At the DFT (PBEsol) level, a magnesium substitutional on titanium (Mg<sub>Ti</sub>) in Ti<sub>3</sub>Sn (Pm-3m, No. 221) (1/24 substitution) shows a density of electronic states g(E) within roughly 0.4 eV on either side of the Fermi level of 1.385 states/eV per atom.
According to DFT (PBEsol), a zinc substitutional on copper (Zn<sub>Cu</sub>) in YScCu<sub>2</sub>O<sub>4</sub> (P-3m1, No. 164) (1/8 substitution) has a total spin magnetic moment of the cell of 0.930 μB and a largest atomic spin magnetic moment of 0.096 μB.
According to DFT (r2SCAN), CoCr<sub>2</sub>Se<sub>4</sub> (C2/m, No. 12) has a density of electronic states g(E) within roughly 0.2 eV on either side of the Fermi level of 0.380 states/eV per atom, a spin polarization near E<sub>F</sub> of 47.05 % and a largest atomic spin magnetic moment of 3.076 μB.
At the r2SCAN+rVV10 level, a (11-20)-oriented surface of Be<sub>6</sub>NiZn (R-3m, No. 166) (film thickness 7.3 Å) shows a work function of 5.06 eV.
At the TASK level, In substituting for Bi (next to 8 Bi and 4 Sr) in SrCaBi6 (P4/mmm) (1 in 24) (remark: doubtful) shows a density of electronic states g(E) within roughly 0.4 eV on either side of the Fermi level of 0.460 states/eV per atom.
At the DFT (r2SCAN) level, a (0 0 1)-oriented surface of Hf<sub>2</sub>Ta<sub>2</sub>C<sub>3</sub> (C2/m, No. 12) (film thickness 10.6 Å) shows a ⟨d<sub>NN</sub>⟩ of 2.150 Å, a separation of the film's two opposite outermost atomic planes of 8.870 Å and a shortest interatomic distance of 2.020 Å.
According to DFT (r2SCAN), a neutral missing sulfur atom (V<sub>S</sub>) in ordered PbS<sub>0.5</sub>Te<sub>0.5</sub> (P-1, No. 2) (32-site supercell, all Δμ = 0 relative to the elemental phases) (remark: doubtful) has a defect formation enthalpy ΔH<sub>f</sub> of 2.32 eV.
At the DFT-LDA level, ordered Cs<sub>0.5</sub>K<sub>0.5</sub>TlSe<sub>2</sub> (I422, No. 97) shows a G<sub>H</sub> of 12.84 GPa, a Hill Young's modulus E<sub>H</sub> of 32.97 GPa, a frequency of the highest optical mode at Γ in the computed cell of 197.9 1/cm, a KTlSe<sub>2</sub>–CsTlSe<sub>2</sub> mixing energy (I4/mcm endmembers as reference) of 14.47 meV/atom, a ν<sub>VRH</sub> of 0.284 and a polycrystalline longitudinal sound velocity of 2.607 km/s.